Calculations on rhombohedral MnTiO3(01-12) on tetragonal ZnGeP2(100) with r2SCAN+rVV10 yield a work of separation of 1.09 J/m², a shortest interfacial contact distance of 1.80 Å and an interfacial dipole of -0.26 eV. With r2SCAN+rVV10, we obtain for cubic Sr3SnO(100) on orthorhombic WP2(010) a work of separation of 1.84 J/m², a shortest interfacial contact distance of 2.89 Å and a contact potential of -2.10 eV. With r2SCAN+rVV10, we obtain for Fe(110) on TiSi-ended Ti5Si3(0001) (Mn5Si3 structure) (remark: this method failed its lab check) a work of separation of 3.85 J/m², a work of adhesion W_ad (at most 2γ_metal) of 3.85 J/m² and an equilibrium contact angle of 69 deg. Calculations on tetragonal FePd(001) on trigonal HfTe2(0001) with r2SCAN+rVV10 yield a work of separation of 1.19 J/m², a shortest interfacial contact distance of 2.70 Å and a contact potential of -0.18 eV. With r2SCAN+rVV10, we obtain for Pd(111) on top of B-terminated Mo2B(001) a work of separation of 4.39 J/m², a work of adhesion W_ad (at most 2γ_metal) of 3.78 J/m², an equilibrium contact angle of 0 deg and a film–substrate separation of 1.56 Å. With r2SCAN+rVV10, we obtain for orthorhombic GdScO3(100) on cubic ZnS(110) a work of separation of 1.23 J/m², a shortest interfacial contact distance of 1.98 Å and an interfacial dipole of -1.27 eV. With r2SCAN+rVV10, we obtain for tetragonal SnO2(100) on tetragonal AlInP2(112) [zincblende (110)] a work of separation of 1.43 J/m², a shortest interfacial contact distance of 1.68 Å and an interfacial dipole of 0.44 eV. Calculations on monoclinic Cu2GeSe3(010) on orthorhombic P(010) with r2SCAN+rVV10 yield a work of separation of 0.26 J/m², a shortest interfacial contact distance of 3.43 Å and an interfacial dipole of 0.12 eV.